PBE0-D3(BJ) gives the gas-phase reaction GaH2(hmds) → GaH + SiMe3(NHSiMe3) (hmds: bis(trimethylsilyl)amido) a transition-state imaginary wavenumber (magnitude) of 1421 1/cm, a Ga···H separation in the TS structure for the bond undergoing scission of 1.599 Å, a Ga···N separation in the TS structure for the bond undergoing scission of 2.116 Å and a transition-state N-H bond length (bond being formed) of 1.544 Å.